DFT results

PET-OMat-S (machine-learned potential) predicts that Mg2BaTe2S (Imm2, No. 44) has an energy relative to the composition-weighted average of BaMg2S3 and BaMg2Te3 in their Immm forms of 32.62 meV atom⁻¹. DFT-PBEsol gives Mg2BaTeS2 (Immm, No. 71) an energy relative to the composition-weighted average of BaMg2S3 and BaMg2Te3 in their Immm forms of 11.20 meV atom⁻¹.